Computed values

Task: estimate the ωB97M-V//PBE0-D3(BJ) result for the gas-phase reaction Lu(NMe2)3 → Lu(NMe2)2 + NMe2 (remark: not checked against measurements).
Answer: bond strength as the dissociation enthalpy at T = 298 K 341.0 kJ/mol, reaction Gibbs free energy at 298 K and 1 bar 285 kJ/mol, reaction Gibbs free energy at 500 K and 1 bar 246 kJ/mol and reaction Gibbs free energy at 700 K and 1 bar 208 kJ/mol

Task: estimate the LAK on r2SCAN geometries result for a Zn atom (bonded to 4 O and 1 H; to 4 O without the defect; 1.71 Å from the defect) at interstitial H (charge -1; as H on metal; nearest metals Zn at 1.7 Å, Zn at 1.7 Å, Zn at 2.4 Å, Zn at 2.5 Å and Zn at 3.0 Å) in amorphous InGaZnO4 (cooled at 270 K/ps) (remark: such values missed their lab check; a learned potential made the glass; usually not the lowest form at this charge; the sign means little, as η is near 1).
Answer: ⁶⁷Zn NQCC (C_Q) -21.2 MHz

Task: estimate the ωB97M(2)//PBE0-D3(BJ) result for the gas-phase reaction InH2Br → InH + HBr (remark: not checked against measurements).
Answer: HTS − H_reactants at 298 K, single step 189.0 kJ/mol

Q: What does r2SCAN-D4//ωB97X-D3(BJ) give for the MoHCl2 + Cl channel of gas-phase MoHCl3 dissociation (remark: not checked against measurements)?
A: The ΔE_diss(0 K) is 4.06 eV.

Task: estimate the HSE06 on r2SCAN geometries result for an O atom (neighbours Ga at 1.86 Å (which has 5 O), Zn at 1.93 Å (4 O), Zn at 1.95 Å (5 O); 3.22 Å from the defect) at an O vacancy (charge +2; the missing O was bonded to 1 Ga and 3 Zn; nearest metals Ga at 2.5 Å, Zn at 2.6 Å, Zn at 2.7 Å, Zn at 2.8 Å and Ga at 3.6 Å) in amorphous Ga-Zn-O with Ga:Zn = 1:1 (remark: such values missed their lab check; a learned potential made the glass; includes a lasting rearrangement of the glass).
Answer: C_Q(¹⁷O) -2.92 MHz and electric field gradient asymmetry parameter 0.40

Q: What does rev-vdW-DF2 give for the reaction Mo(CH2CHCH2)(Cp)* → Mo(CH2CHCH2)* + (Cp)* on Mo(111) (remark: DFT didn't follow the whole path)?
A: The Mo-C bond length in the transition state (breaking bond) is 2.33 Å, the absolute value of the transition-state imaginary frequency, frozen slab is 124 cm^-1, the transition-state net Bader charge of the adsorbate is -0.90 e and the zero-point energy correction to the forward activation energy is -0.02 eV.

Task: estimate the GGA-PBEsol result for the band of the twist of NH2 bonded to Hf and Si (one mode per cell) at the reacting site after the step N-H* + Hf(NMe2)4 → N-Hf(NMe2)3* + HNMe2 on β-Si3N4(0001) with surface densities of 6.0 nm⁻² for NH2 and 6.0 nm⁻² for NH (1.5 nm² cell) (remark: not checked against measurements; the product may have lower forms; rough, from few k-points).
Answer: sum of the two in-plane components of the infrared intensity per cell 97 km/mol

Task: estimate the B2GP-PLYP-D3(BJ)//ωB97X-D3(BJ) result for the gas-phase dissociative electron attachment e⁻ + SiCl2(NHtBu) → SiCl(NHtBu) + Cl⁻ (remark: not checked against measurements).
Answer: thermodynamic threshold energy at 0 K -0.82 eV